DFT results

compound; space group; method; result
ordered Si0.25Ge0.75; #160; r2SCAN50; theoretical smallest direct gap 3.273 eV
Mg4TaVAs6; Cm; r2SCAN meta-GGA; formation energy -0.39 eV per atom
NiAuCu2; #160; PET-OMat-S (machine-learned potential); volume 13.3 Å³ per atom
PdAuMg; #107; DFT (PBEsol); formation energy -0.50 eV per atom